Calculated properties

1. rhombohedral Bi3SbTe6 (R-3m), C substitutional on Te (C_{Te}), ordered alloy, Wyckoff 6c, site NN: 3 Bi, d_avg = 3.07 Å: G₀W₀@r2SCAN + r2SCAN+rVV10 relaxation energies (remark: a lower state may be missing; spin-orbit coupling matters here, and is left out; not converged with the cell's size; not checked against measurements) (−1/−2) CTL above the VBM 0.24 eV
2. wurtzite GaN (P63mc), As on N's site next to Mn on Ga's site, in its lowest form at each charge: r²SCAN (remark: not checked against measurements) (0/−1) CTL above the VBM 2.23 eV, pressure coefficient of ε(0/-1) − EV 20 meV/GPa, d(EC − ET)/dp, 0/-1 level 16 meV/GPa
3. corundum (Al2O3), C-vacancy pair (C_{O}–V_{O}), total magnetization (μB): 0 for q = 0, 1 for q = -1: DD-r2SCAN (0/−1) CTL above the VBM 6.06 eV, (0/−1) CTL below the CBM 4.09 eV
4. 2H-MoSe2, Bi substitutional on Mo (Bi_{Mo}): r2SCAN+rVV10 with HSE06 band edges (remark: not converged with the cell's size; spin-orbit coupling matters here, and is left out; this method missed its lab check) (0/−1) CTL above the VBM 0.50 eV, (0/−1) CTL below the CBM 0.89 eV
5. monoclinic ZrO2 (P21/c), F substitutional on O (F_{O}), O site, CN = 3 (Zr), d_avg = 2.09 Å, M = 0 μB (q = +1), 1 μB (q = 0): HISS (remark: this method missed its lab check) (+1/0) CTL above the VBM 5.84 eV, (+1/0) CTL below the CBM 0.30 eV
6. an extra Ge atom in amorphous Zr2Al2O7, mean over cells' lowest sites: HSE06 on r2SCAN geometries (remark: not checked against measurements; a learned potential made the glass) (+4/+2) CTL above the VBM 2.89 eV, (+2/0) CTL above the VBM 3.95 eV
7. monoclinic HfO2, N-vacancy pair (N_{O}–V_{O}), O sites with 3 Hf ligands, mean bond length 2.08 Å, and 3 Hf ligands, mean bond length 2.08 Å, net spin moment 0 μB when the charge is +3 and 1 μB when it is +2, metastable geometry at charge +2: HSE06 (remark: one charge is never the lowest (negative U)) (+3/+2) CTL above the VBM 3.73 eV, (+3/+2) CTL below the CBM 1.99 eV
8. 4H-SiC, B-Mg pair (B_{Si}–Mg_{Si}), on two quasi-cubic Si lattice sites, total spin moment 2 μB in the -1 charge state and 1 μB in the -2 charge state: HSE06 (remark: the spin is unsure) (−1/−2) CTL above the VBM 1.05 eV, (−1/−2) CTL below the CBM 2.09 eV
9. tetragonal ordered AlSb0.5As0.5 (P-4m2), Cr interstitial (Cr_{i}), ordered alloy: HSE06 (remark: a lower state may be missing; spin-orbit coupling matters here, and is left out; less sure for a partly filled d or f shell; a charge may not be stable; this method missed its lab check) (+2/+1) CTL above the VBM 0.20 eV, (+2/+1) CTL below the CBM 1.14 eV
10. cubic ordered Ga0.75Al0.25P (P-43m), vanadium substitutional on Ga, ordered alloy: r2SCAN with HSE06 band edges (remark: less sure for a partly filled d or f shell; this method missed its lab check) (+1/0) CTL above the VBM 0.14 eV, (+1/0) CTL below the CBM 2.15 eV, (0/−1) CTL above the VBM 1.80 eV, (0/−1) CTL below the CBM 0.48 eV
11. an extra Ca atom in amorphous La2Si2O7, mean over cells' lowest sites: r²SCAN (remark: not checked against measurements; a learned potential made the glass; a charge between them is left out, as it didn't stay on the guest) (+2/0) CTL above the VBM 4.08 eV
12. rhombohedral LaAlO3 (R-3c), Cr substitutional on Al (Cr_{Al}), total magnetization (μB): 2 for q = +1, 3 for q = 0: DD-r2SCAN (+1/0) CTL above the VBM 1.60 eV, (+1/0) CTL below the CBM 4.64 eV
13. tetragonal ordered Mg0.5Zn0.5Se (P-4m2), Si substitutional on Mg (Si_{Mg}), ordered alloy: HSE06 (remark: the host's gap may be too narrow) (+2/0) CTL above the VBM 2.05 eV, (+2/0) CTL below the CBM 0.89 eV
14. interstitially incorporated Co in amorphous Y2O3, energetically preferred site of each cell, arithmetic mean over cells: HSE06 on r2SCAN geometries (remark: not checked against measurements; a learned potential made the glass) (+3/+2) CTL above the VBM 1.38 eV, (+2/+1) CTL above the VBM 3.01 eV, (+1/0) CTL above the VBM 4.07 eV
15. interstitial Ni atom in organosilicate glass (SiCOH) with 25% CH2 bridges, energetically preferred site of each cell, arithmetic mean over cells: DD-PBE0 on r2SCAN geometries (remark: not checked against measurements; the glass is a bond-switching model) (+2/+1) CTL above the VBM 2.64 eV, (+1/−1) CTL above the VBM 5.54 eV
16. Y3Al5O12 garnet, Rh substitutional on Y (Rh_{Y}): HSE06 (remark: less sure for a partly filled d or f shell; the host's gap may be too narrow) (−1/−2) CTL above the VBM 4.56 eV, (−1/−2) CTL below the CBM 1.73 eV